hexagonal tungsten trisulfide (space group P6/mmm), at 2 GPa by PBEsol → electronic density of states near the Fermi level (within about 0.4 eV) 0.520 states/eV per atom
orthorhombic ZnFe3Na4As4 (space group Pmm2) by TPSS → electronic density of states near the Fermi level (within about 0.4 eV) 0.538 states/eV per atom, electron spin polarization in an energy window around EF -26.09 %, largest atomic spin magnetic moment 2.634 μB
orthorhombic La-123 (space group Pmmm), +0.8% equibiaxial strain in (001) by WC (remark: doubtful) → electronic density of states near the Fermi level (within about 0.4 eV) 0.377 states/eV per atom
tetragonal ordered Hf0.5Zr0.5N (space group P4mm), -2% equibiaxial strain in (001) by PBE → electronic density of states near the Fermi level (within about 0.4 eV) 0.286 states/eV per atom
HgBi2 (space group P21/c), on the lattice of RhBi2 by r²SCAN+rVV10 → electronic density of states near the Fermi level (within about 0.4 eV) 0.449 states/eV per atom
hexagonal CdW6SiSe6 (space group P-6) by LAK → electronic density of states near the Fermi level (within about 0.4 eV) 0.305 states/eV per atom
hexagonal Co3Pd3GeSi2 (space group P-6), without spin polarization by r2SCAN (remark: doubtful) → electronic density of states near the Fermi level (within about 0.4 eV) 0.914 states/eV per atom
hexagonal La5Si3 (space group P63/mcm) by PBEsol → electronic density of states near the Fermi level (within about 0.4 eV) 1.070 states/eV per atom
orthorhombic ordered Nb0.5Ta0.5Si2 (space group Pmma) by PBE → electronic density of states near the Fermi level (within about 0.4 eV) 0.388 states/eV per atom
nickel(II) oxide, two-dimensional crystal by PBE → electronic density of states near the Fermi level (within about 0.4 eV) 0.832 states/eV per atom, electron spin polarization in an energy window around EF -37.15 %, largest atomic spin magnetic moment 0.821 μB
tetragonal NbZrHf2O8 (space group P-4m2), biaxially strained by +1% in the (110) plane, cell otherwise fixed by rev-vdW-DF2 (remark: doubtful) → electronic density of states near the Fermi level (within about 0.4 eV) 0.259 states/eV per atom
monoclinic V3MoSe8 (space group C2/m), -2.4% equibiaxial strain in (001) by PBEsol → electronic density of states near the Fermi level (within about 0.4 eV) 0.615 states/eV per atom, electron spin polarization in an energy window around EF 0.02 %, largest atomic spin magnetic moment 0.989 μB, strain-induced change in total energy 13.23 meV/atom, mean in-plane normal stress in the tension-positive convention -4.895 GPa
monoclinic RuHf3N2 (space group Cc) by LDA → electronic density of states near the Fermi level (within about 0.4 eV) 0.538 states/eV per atom
tetragonal Ag3LaBa2O6 (space group P4/mmm) by PW91 (remark: doubtful) → electronic density of states near the Fermi level (within about 0.4 eV) 0.144 states/eV per atom
orthorhombic AlCu2Ti3 (space group Pmmn), [010] axis strained by +2.4%, remaining dimensions unchanged by LDA → electronic density of states near the Fermi level (within about 0.4 eV) 0.646 states/eV per atom, strain-induced change in total energy 4.125 meV/atom, uniaxial stress (tension positive) 4.154 GPa
hexagonal AlHf6SiC4 (space group P-6m2) by PBEsol → electronic density of states near the Fermi level (within about 0.4 eV) 0.250 states/eV per atom